crystal, symmetry, system, functional, remark, result, experiment
Ti, P6/mmm, +1% biaxial strain in the (10-10) plane, r²SCAN, -, computed bandgap energy 0.00 eV, "unstrained Ti (hexagonal): band gap 0 eV (a metal, no gap)"
BiAsSe2Te, -, "two-dimensional crystal, +1% equibiaxial in-plane strain", LDA, -, computed bandgap energy 0.74 eV, -
monoclinic ordered MgSe0.4Te0.6, C2/m, -, GGA-PBE, doubtful, orientationally averaged effective hole mass (harmonic average) 0.323 m0, -
IrAgCuAl9, P4mm, +0.75% biaxial strain in the (001) plane, GGA-PBEsol, -, strain perpendicular to the (001) plane -0.720 %, -
tetragonal Cs5Sr2Bi3, I4/mmm, -, GGA-PBEsol, -, Voigt–Reuss–Hill shear modulus 7.59 GPa; Hill-averaged Young's modulus 19.06 GPa; elastic stiffness coefficient c11 23.99 GPa; elastic stiffness coefficient c12 9.18 GPa; elastic stiffness coefficient c13 7.65 GPa; elastic stiffness coefficient c33 20.59 GPa, -
orthorhombic RbPbIClBr, Pmmm, -, GGA-PBEsol, -, formation enthalpy -1.31 eV/atom, -
RuMoN2, P4/mmm, -, MACE-MPA-0 (machine-learned potential), -, frequency of the lowest Γ-point optical mode (negative values denote imaginary frequencies) -384.2 cm-1, -
Zn4GeS6, Cc, -, GGA-PBEsol, -, formation enthalpy -0.60 eV/atom, -